GLLB-SC predicts that Sr4H5F3 (#215) has a conduction-band effective mass of 1.02 m_0. N12 predicts that copper aluminum iodide (CuAlI4) (#82) has a conduction-band effective mass of 0.44 m_0. r2SCAN gives ordered Y2S2.5Te0.5 (#12) (remark: doubtful) a conduction-band effective mass of 0.36 m_0. HSE06 predicts that ordered ZnSe0.25Te0.75 (#156) has a conduction-band effective mass of 0.15 m_0. r2SCAN predicts that strontium lanthanum lead oxide (SrLa2PbO6) (#148) has a conduction-band effective mass of 0.65 m_0. LDA gives HfRhP (F-43m) a conduction-band effective mass of 0.73 m_0. TASK gives NaAgTl2S2Se2 (#5) a conduction-band effective mass of 0.18 m_0. r2SCAN+rVV10 gives barium lead platinum oxide (BaPbPtO3) (#12) (remark: doubtful) a conduction-band effective mass of 0.45 m_0. mBJ predicts that ordered BeTe0.75S0.25 (#6) has a conduction-band effective mass of 0.47 m_0. vdW-DF3-opt2 gives Li3SbSeS3 (Cm) (remark: doubtful) a conduction-band effective mass of 0.77 m_0. vdW-DF-C09 gives lanthanum aluminum sulfide (LaAlS2) (#11) a conduction-band effective mass of 0.39 m_0. r2SCAN predicts that rubidium mercury bismuth bromide (RbHgBiBr6) (#149) has a conduction-band effective mass of 0.84 m_0.